Crystal, System, Method, Remark, Activation energy offset from nickel self-diffusion by vacancy hopping (migration energy difference minus vacancy binding energy) [eV]
amorphous Ni₆₀Nb₄₀ with one Ni atom replaced by B, mean over sites, DFT (r2SCAN), this method missed its lab check; a learned potential made the glass; some hops differ from the host atom's; only 2 sites gave a value; sites were chosen for an easy hop of the host's atom, 0.01